Q: What does PET-OMat-S (machine-learned potential) give for B2 NiMn (remark: without LO-TO splitting)?
A: The ω_max(Γ) is 243 cm^-1.